Compound	Space group	Case	Functional	Remark	Result
zinc blende SiGe	-	+3.6% biaxial strain in the (111) plane	WC	-	energy relative to the unstrained cell 30.74 meV/atom; mean in-plane stress, positive in tension 5.964 GPa
SrZnO2	R-3m	+2.4% biaxial strain in the (0001) plane	SevenNet-0 (machine-learned potential)	-	energy relative to the unstrained cell 5.240 meV/atom; mean in-plane stress, positive in tension 1.730 GPa
rock salt PbTe	-	+2.25% uniaxial strain along [110], other dimensions held	WC	-	energy relative to the unstrained cell 4.139 meV/atom; uniaxial stress, positive in tension 1.711 GPa
CaPtAs2O8	C2/m	+2% biaxial strain in the (001) plane	PET-MAD-S 1.6 (machine-learned potential)	-	energy relative to the unstrained cell 4.082 meV/atom; mean in-plane stress, positive in tension 2.547 GPa
tetragonal Si3Ge2Sn	No. 119	-2.4% uniaxial strain along [001]	PBEsol	-	energy relative to the unstrained cell 3.747 meV/atom; uniaxial stress, positive in tension -2.034 GPa
wurtzite GaAs	-	-1.5% biaxial strain in the (11-20) plane, other dimensions held	PET-OMAD-S (machine-learned potential)	-	energy relative to the unstrained cell 4.965 meV/atom; mean in-plane stress, positive in tension -2.432 GPa
tetragonal Ag2Mg2Ca	No. 139	+1% biaxial strain in the (100) plane	HSE06	doubtful: the k-mesh, or the interpolation on it, may be too coarse	energy relative to the unstrained cell -0.503 meV/atom; mean in-plane stress, positive in tension -0.121 GPa
cubic InAuHf	No. 216	+1% biaxial strain in the (001) plane	PBEsol	-	energy relative to the unstrained cell 2.326 meV/atom; mean in-plane stress, positive in tension 1.804 GPa
tetragonal CdMgTe2	No. 115	+3% biaxial strain in the (001) plane, other dimensions held	LDA	-	energy relative to the unstrained cell 15.71 meV/atom; mean in-plane stress, positive in tension 2.426 GPa
rhombohedral Zn3Al	No. 166	+1.5% biaxial strain in the (0001) plane	PET-OMat-S (machine-learned potential)	-	energy relative to the unstrained cell 0.054 meV/atom; mean in-plane stress, positive in tension -0.150 GPa
trigonal Zn3CdBe2Te6	No. 156	+4.5% shear strain between [1-100] and [11-20]	PBEsol	-	energy relative to the unstrained cell 4.477 meV/atom; shear stress 1.184 GPa
chalcopyrite SnMgP2	-	+3.6% uniaxial strain along [110], other dimensions held	SevenNet-l3i5 (machine-learned potential)	-	energy relative to the unstrained cell 9.634 meV/atom; uniaxial stress, positive in tension 3.277 GPa
CaBi	P63/mmc	+1.6% biaxial strain in the (0001) plane, other dimensions held	LDA	doubtful	energy relative to the unstrained cell 4.153 meV/atom
InGaSe2	P3m1	+3% shear strain between [11-20] and [0001]	vdW-DF	-	energy relative to the unstrained cell 0.412 meV/atom; shear stress 0.138 GPa
tetragonal TlRbCs2Cl4	No. 139	+1% uniaxial strain along [001]	PBEsol+D3(BJ)	-	energy relative to the unstrained cell 0.493 meV/atom; uniaxial stress, positive in tension 0.431 GPa
L12 AlPt3	-	-1.2% biaxial strain in the (001) plane	PET-OMAD-S (machine-learned potential)	-	energy relative to the unstrained cell 4.002 meV/atom; mean in-plane stress, positive in tension -3.797 GPa